Computed values

Within scalar-relativistic r2SCAN, a pair of neutral Y and Nb atoms in vacuum (lowest electronic state found, interaction energy divided by the bare nuclear Coulomb repulsion) (remark: not checked against measurements) is found to have a screening function at r = 0.3 Å of 0.128, a screening function at r = 0.4 Å of 0.0811, a screening function at r = 0.45 Å of 0.0653, a screening function at r = 0.5 Å of 0.0518, a screening function at r = 0.6 Å of 0.0342 and a screening function at r = 0.7 Å of 0.0239.

a pair of neutral Br and Te atoms in vacuum (lowest electronic state found, interaction energy divided by the bare nuclear Coulomb repulsion) was studied in scalar-relativistic r2SCAN (remark: not checked against measurements), where its screening function at r = 1.3 Å equals 0.00327, its screening function at r = 1.4 Å equals 0.00235, its screening function at r = 1.5 Å equals 0.00165, its screening function at r = 1.6 Å equals 0.00111, its screening function at r = 1.8 Å equals 0.000407 and its screening function at r = 2 Å equals 3.04e-05.

Within scalar-relativistic r2SCAN, a pair of neutral Al and Rb atoms in vacuum (lowest electronic state found, interaction energy divided by the bare nuclear Coulomb repulsion) (remark: not checked against measurements) is found to have a screening function at r = 0.5 Å of 0.0727, a screening function at r = 0.6 Å of 0.0498, a screening function at r = 0.7 Å of 0.0346, a screening function at r = 0.8 Å of 0.0254, a screening function at r = 0.9 Å of 0.0194 and a screening function at r = 1 Å of 0.0151.

Within scalar-relativistic r2SCAN, an isolated pair of neutral N and As atoms (lowest electronic state found, the interaction energy over the bare nuclei's repulsion) (remark: not checked against measurements) is found to have a screening function at r = 0.4 Å of 0.111, a screening function at r = 0.45 Å of 0.0886, a screening function at r = 0.5 Å of 0.0717, a screening function at r = 0.6 Å of 0.0485, a screening function at r = 0.7 Å of 0.0341 and a screening function at r = 0.8 Å of 0.0239.

an isolated pair of neutral O and Pd atoms (lowest electronic state found, the interaction energy over the bare nuclei's repulsion) was studied in scalar-relativistic r2SCAN (remark: not checked against measurements), where its screening function at r = 1.1 Å equals 0.00497, its screening function at r = 1.2 Å equals 0.00281, its screening function at r = 1.3 Å equals 0.00132, its screening function at r = 1.4 Å equals 0.000321, its screening function at r = 1.5 Å equals -0.000331 and its screening function at r = 1.6 Å equals -0.000733.

a pair of neutral B and La atoms in vacuum (lowest electronic state found, interaction energy divided by the bare nuclear Coulomb repulsion) was studied in scalar-relativistic r2SCAN (remark: not checked against measurements), where its screening function at r = 0.45 Å equals 0.0882, its screening function at r = 0.5 Å equals 0.0731, its screening function at r = 0.6 Å equals 0.0504 and its screening function at r = 0.7 Å equals 0.0356.

a pair of neutral P and Ta atoms in vacuum (lowest electronic state found, interaction energy divided by the bare nuclear Coulomb repulsion) was studied in scalar-relativistic r2SCAN (remark: not checked against measurements; lacks spin-orbit coupling, which matters here), where its screening function at r = 1.5 Å equals 0.000972, its screening function at r = 1.6 Å equals 0.000439, its screening function at r = 1.8 Å equals -0.000230 and its screening function at r = 2 Å equals -0.000533.

Within scalar-relativistic r2SCAN, a pair of neutral H and Lu atoms in vacuum (lowest electronic state found, interaction energy divided by the bare nuclear Coulomb repulsion) (remark: not checked against measurements) is found to have a screening function at r = 0.3 Å of 0.142, a screening function at r = 0.35 Å of 0.113, a screening function at r = 0.4 Å of 0.0913, a screening function at r = 0.45 Å of 0.0744, a screening function at r = 0.5 Å of 0.0609 and a screening function at r = 0.6 Å of 0.0410.

Within scalar-relativistic r2SCAN, a pair of neutral Co and Nb atoms in vacuum (lowest electronic state found, interaction energy divided by the bare nuclear Coulomb repulsion) (remark: not checked against measurements) is found to have a screening function at r = 0.25 Å of 0.176, a screening function at r = 0.3 Å of 0.137, a screening function at r = 0.35 Å of 0.106, a screening function at r = 0.4 Å of 0.0847, a screening function at r = 0.45 Å of 0.0681 and a screening function at r = 0.5 Å of 0.0552.

an isolated pair of neutral Mg and Y atoms (lowest electronic state found, the interaction energy over the bare nuclei's repulsion) was studied in scalar-relativistic r2SCAN (remark: not checked against measurements), where its screening function at r = 3 Å equals -0.000113.

an isolated pair of neutral C and Na atoms (lowest electronic state found, the interaction energy over the bare nuclei's repulsion) was studied in scalar-relativistic r2SCAN (remark: not checked against measurements), where its screening function at r = 0.7 Å equals 0.0485, its screening function at r = 0.8 Å equals 0.0348, its screening function at r = 0.9 Å equals 0.0257, its screening function at r = 1 Å equals 0.0195, its screening function at r = 1.1 Å equals 0.0151 and its screening function at r = 1.2 Å equals 0.0117.

a pair of neutral F and Hf atoms in vacuum (lowest electronic state found, interaction energy divided by the bare nuclear Coulomb repulsion) was studied in scalar-relativistic r2SCAN (remark: not checked against measurements; lacks spin-orbit coupling, which matters here), where its screening function at r = 0.8 Å equals 0.0137, its screening function at r = 0.9 Å equals 0.00892, its screening function at r = 1 Å equals 0.00579, its screening function at r = 1.1 Å equals 0.00359, its screening function at r = 1.2 Å equals 0.00200 and its screening function at r = 1.3 Å equals 0.000843.

Within scalar-relativistic r2SCAN, a pair of neutral N and Fe atoms in vacuum (lowest electronic state found, interaction energy divided by the bare nuclear Coulomb repulsion) (remark: not checked against measurements) is found to have a screening function at r = 0.9 Å of 0.00968, a screening function at r = 1 Å of 0.00543, a screening function at r = 1.1 Å of 0.00258, a screening function at r = 1.2 Å of 0.000701, a screening function at r = 1.3 Å of -0.000545 and a screening function at r = 1.4 Å of -0.00134.

Within scalar-relativistic r2SCAN, a pair of neutral Cr and Ir atoms in vacuum (lowest electronic state found, interaction energy divided by the bare nuclear Coulomb repulsion) (remark: not checked against measurements) is found to have a screening function at r = 0.7 Å of 0.0184, a screening function at r = 0.8 Å of 0.0119 and a screening function at r = 0.9 Å of 0.00775.

Within scalar-relativistic r2SCAN, an isolated pair of neutral Mg and As atoms (lowest electronic state found, the interaction energy over the bare nuclei's repulsion) (remark: not checked against measurements) is found to have a screening function at r = 0.2 Å of 0.266, a screening function at r = 0.25 Å of 0.210, a screening function at r = 0.3 Å of 0.165, a screening function at r = 0.35 Å of 0.130, a screening function at r = 0.4 Å of 0.104 and a screening function at r = 0.45 Å of 0.0847.

a pair of neutral Sc and Zn atoms in vacuum (lowest electronic state found, interaction energy divided by the bare nuclear Coulomb repulsion) was studied in scalar-relativistic r2SCAN (remark: not checked against measurements), where its screening function at r = 0.2 Å equals 0.255, its screening function at r = 0.25 Å equals 0.194, its screening function at r = 0.3 Å equals 0.150, its screening function at r = 0.35 Å equals 0.119, its screening function at r = 0.4 Å equals 0.0967 and its screening function at r = 0.45 Å equals 0.0792.